Simulation summary

Experiment gives InCuSe2 (I-42d) a band gap of 1.04 eV (chalcopyrite). With sX-LDA, we obtain for chalcopyrite InCuSe2 (space group I-42d, No. 122) a calculated widest band gap in the vicinity of the Fermi level of 0.890 eV and a calculated HOMO-LUMO gap of 0.890 eV.
With LDA, we obtain for Cd at the Tl position in cubic ReTl2Cl6 (space group Fm-3m, No. 225) (substituted fraction x = 1/8) (remark: not the ground state; doubtful: the cell's symmetry or starting geometry may have kept it from a lower structure) a calculated widest band gap in the vicinity of the Fermi level of 0.307 eV and a calculated HOMO-LUMO gap of 0.307 eV.
Experiment gives undoped Ag2CO3 (monoclinic, P21/m) a band gap of 2.5 eV. With DD-r2SCANH, we obtain for Si at the C position in monoclinic Ag2CO3 (substituted fraction x = 1/6) a calculated widest band gap in the vicinity of the Fermi level of 2.336 eV and a calculated HOMO-LUMO gap of 2.336 eV.
With HSE06, we obtain for Ge at the vanadium position in cubic V2HfO7 (space group Pa-3, No. 205) (substituted fraction x = 1/8) a calculated widest band gap in the vicinity of the Fermi level of 3.100 eV, a calculated HOMO-LUMO gap of 1.067 eV, a net spin magnetic moment per cell of 1 μ_B and a largest local spin magnetic moment μ_spin of 0.342 μ_B.
With SCAN0, we obtain for a neutral vacant La site in rhombohedral LaNaSe2 (space group R-3m, No. 166) (52-site supercell) a calculated widest band gap in the vicinity of the Fermi level of 2.286 eV, a calculated HOMO-LUMO gap of 1.292 eV, a net spin magnetic moment per cell of 3 μ_B and a largest local spin magnetic moment μ_spin of 0.299 μ_B.
With MN12-SX, we obtain for Se at the O position (site 4 of 4) in triclinic MgNa2H4S2O8 (space group P-1, No. 2) (substituted fraction x = 1/16) a calculated widest band gap in the vicinity of the Fermi level of 4.494 eV and a calculated HOMO-LUMO gap of 4.494 eV.
With HSE06, we obtain for monoclinic Al6NP4As (space group Pm, No. 6) a calculated widest band gap in the vicinity of the Fermi level of 0.931 eV and a calculated HOMO-LUMO gap of 0.931 eV.
When undoped MgSiO3 (enstatite, Pbca) is measured, the band gap is 8.8 eV (300 K, normal-incidence specular reflectance). Calculations on Sb substituting for Si in high-pressure clinoenstatite (MgSiO3) (space group C2/c) (25% Sb) with DD-RSH-CAM (remark: doubtful) yield a calculated widest band gap in the vicinity of the Fermi level of 3.482 eV.